Simulation summary

| compound | symmetry | functional | result |
|---|---|---|---|
| LaPd4Al | Cmmm | r2SCAN meta-GGA | K_0 132 GPa |
| SrMgAg4Al2 | R-3m | r2SCAN meta-GGA | minimum Mg–Ag interatomic distance 2.63 angstrom; minimum Ag–Al interatomic distance 2.69 angstrom; minimum Sr–Ag interatomic distance 3.30 angstrom |